First-principles data

(110) FeSi surface (#221), film thickness 9.7 Å / WC / N(E) within ~0.2 eV of EF: 0.519 states/eV per atom